Ca4SrO5 in C2/m, monoclinic, small hole polaron by r²SCAN → energy gain of the trapped state over the delocalized state 0.26 eV, Et − Ev 1.01 eV, structural distortion energy ΔE_dist 0.75 eV
InMg2AgS4 in I-42m, tetragonal, small hole polaron by r²SCAN → energy gain of the trapped state over the delocalized state 0.08 eV, Et − Ev 0.36 eV, structural distortion energy ΔE_dist 0.28 eV
AlCu2BSe4 in I-4, tetragonal, small hole polaron by r²SCAN (remark: no self-trapped carrier was found) → energy gain of the trapped state over the delocalized state 0.00 eV
Zn2Cu2Ca3As4 in P-3m1, trigonal, small electron polaron by r²SCAN (remark: no self-trapped carrier was found) → energy gain of the trapped state over the delocalized state 0.00 eV
half-Heusler PdYSb in F-43m, cubic, small electron polaron by r²SCAN (remark: no self-trapped carrier was found) → energy gain of the trapped state over the delocalized state 0.00 eV
ZnY2Se4 in Fd-3m, cubic, small hole polaron by r2SCAN+rVV10 (remark: no self-trapped carrier was found) → energy gain of the trapped state over the delocalized state 0.00 eV
terbium(III) sulfide in Pnma, orthorhombic, small hole polaron by r²SCAN (remark: no self-trapped carrier was found) → energy gain of the trapped state over the delocalized state 0.00 eV
Fe2MoP12 in Pbcn, orthorhombic, small hole polaron by r²SCAN (remark: no self-trapped carrier was found) → energy gain of the trapped state over the delocalized state 0.00 eV
Bi2In4S9 in P-3c1, self-trapped hole by r²SCAN (remark: no self-trapped carrier was found) → energy gain of the trapped state over the delocalized state 0.00 eV
LaV3O9 in P21/m, self-trapped hole by r²SCAN → energy gain of the trapped state over the delocalized state 0.57 eV, Et − Ev 1.34 eV, structural distortion energy ΔE_dist 0.77 eV, hopping barrier 0.22 eV
SnGeS3 in P21/c, self-trapped hole by r2SCAN+rVV10 (remark: no self-trapped carrier was found) → energy gain of the trapped state over the delocalized state 0.00 eV
CsTeSe3 in P2_1/c, monoclinic, small electron polaron by r2SCAN+rVV10 → energy gain of the trapped state over the delocalized state 0.08 eV, level depth from the CBM (E_CBM − E) 0.81 eV, structural distortion energy ΔE_dist 0.73 eV
corundum-type Ta2Mg4O9, small electron polaron by r²SCAN → energy gain of the trapped state over the delocalized state 0.65 eV, level depth from the CBM (E_CBM − E) 1.89 eV, structural distortion energy ΔE_dist 1.24 eV
chalcopyrite CuInS2 in I-42d, self-trapped hole by r²SCAN (remark: no self-trapped carrier was found) → energy gain of the trapped state over the delocalized state 0.00 eV
SnZnBaS4 in Fdd2, orthorhombic, small electron polaron by r2SCAN+rVV10 → energy gain of the trapped state over the delocalized state 0.52 eV, level depth from the CBM (E_CBM − E) 1.36 eV, structural distortion energy ΔE_dist 0.84 eV, hopping barrier 0.30 eV
SnCuLa3Se7 in P6_3, hexagonal, small electron polaron by r2SCAN+rVV10 (remark: no self-trapped carrier was found) → energy gain of the trapped state over the delocalized state 0.00 eV
SrGa2O4 in P21/c, self-trapped electron by r²SCAN (remark: no self-trapped carrier was found) → energy gain of the trapped state over the delocalized state 0.00 eV
AlHg2CuSe4 in I-4, tetragonal, small hole polaron by r2SCAN+rVV10 (remark: no self-trapped carrier was found) → energy gain of the trapped state over the delocalized state 0.00 eV
delafossite CuLaO2 in R-3m, rhombohedral, small hole polaron by r²SCAN → energy gain of the trapped state over the delocalized state 0.42 eV, Et − Ev 1.03 eV, structural distortion energy ΔE_dist 0.61 eV, hopping barrier 0.15 eV
AlGa4Sb5 in R3m, rhombohedral, small hole polaron by r2SCAN+rVV10 (remark: no self-trapped carrier was found) → energy gain of the trapped state over the delocalized state 0.00 eV
Tl2SiS3 in P-1, triclinic, small electron polaron by r2SCAN+rVV10 (remark: no self-trapped carrier was found) → energy gain of the trapped state over the delocalized state 0.00 eV
germanium disulfide in P4_2/nmc, tetragonal, small hole polaron by r2SCAN+rVV10 (remark: no self-trapped carrier was found) → energy gain of the trapped state over the delocalized state 0.00 eV
In2La2BaO7 in P4_2/mnm, tetragonal, small hole polaron by r²SCAN → energy gain of the trapped state over the delocalized state 0.32 eV, Et − Ev 1.30 eV, structural distortion energy ΔE_dist 0.98 eV, hopping barrier 0.24 eV
Ca7NbSi4O17F in Pc, self-trapped electron by r²SCAN → energy gain of the trapped state over the delocalized state 1.17 eV, level depth from the CBM (E_CBM − E) 2.33 eV, structural distortion energy ΔE_dist 1.16 eV
TiBa2OF6 in Cc, monoclinic, small hole polaron by r²SCAN → energy gain of the trapped state over the delocalized state 1.62 eV, Et − Ev 3.51 eV, structural distortion energy ΔE_dist 1.89 eV, hopping barrier 0.53 eV
Bi2NdO4Br in P4/mmm, tetragonal, small hole polaron by r²SCAN → energy gain of the trapped state over the delocalized state 0.05 eV, Et − Ev 1.00 eV, structural distortion energy ΔE_dist 0.95 eV
Ca4GeP4 in P42/nmc, self-trapped electron by r²SCAN (remark: no self-trapped carrier was found) → energy gain of the trapped state over the delocalized state 0.00 eV
Sn9TiO20 in C2/m, monoclinic, small hole polaron by r²SCAN → energy gain of the trapped state over the delocalized state 0.32 eV, Et − Ev 1.43 eV, structural distortion energy ΔE_dist 1.11 eV, hopping barrier 0.27 eV
ZnLaPO in P4/nmm, tetragonal, small electron polaron by r²SCAN (remark: no self-trapped carrier was found) → energy gain of the trapped state over the delocalized state 0.00 eV
Cd2GeSiAs4 in I-4, tetragonal, small hole polaron by r2SCAN+rVV10 (remark: no self-trapped carrier was found) → energy gain of the trapped state over the delocalized state 0.00 eV
GaInCu2Te2Se2 in C2, monoclinic, small hole polaron by r2SCAN+rVV10 (remark: no self-trapped carrier was found) → energy gain of the trapped state over the delocalized state 0.00 eV
sodium arsenide in P6_3/mmc, hexagonal, small hole polaron by r²SCAN (remark: no self-trapped carrier was found) → energy gain of the trapped state over the delocalized state 0.00 eV